DFT results

We ran r2SCAN on HfO2 in the tetragonal P42/nmc structure with La replacing 12.5% of the cations, charge-balanced by vacancies on 3.12% of the O sites (clamped to the polar phase's (111) plane at +2% biaxial strain, in its own lowest orientation, one quasi-random Hf28La4O62 cell) (remark: the same calculation in r2SCAN+rVV10 missed its lab check; the tetragonal cell is distorted, and is tetragonal only on average) and found that its energy with respect to the monoclinic-phase film is -44.1 meV per formula unit. We ran HSE06 on r²SCAN+rVV10 geometries on ZrO2:Al (Pca2₁, 12.5% cation-site substitution, 3.12% of O sites vacant for charge balance) (clamped to the polar phase's (001) plane at +2% biaxial strain, in its own lowest orientation, one quasi-random Zr28Al4O62 cell) (remark: not checked against measurements; the best-oriented polar phase is strongly distorted) and found that its energy with respect to the monoclinic-phase film is 45.2 meV per formula unit. We ran HSE06 on r²SCAN+rVV10 geometries on tetragonal P42/nmc ZrO2 with Al and Ta substituting 6.25% and 6.25% of the cations, respectively (clamped to the polar phase's (001) plane at +2% biaxial strain, in its own lowest orientation, one quasi-random Zr28Al2Ta2O64 cell) (remark: the same calculation in r2SCAN+rVV10 missed its lab check; the tetragonal cell is distorted, and is tetragonal only on average) and found that its energy with respect to the monoclinic-phase film is 75.7 meV per formula unit. We ran PBEsol on ZrO2:Gd (Pca2₁, 12.5% cation-site substitution, 3.12% of O sites vacant for charge balance) (clamped to the polar phase's (001) plane at -2% biaxial strain, in its own lowest orientation, one quasi-random Zr28Gd4O62 cell) (remark: not checked against measurements) and found that its energy with respect to the monoclinic-phase film is 2.9 meV per formula unit.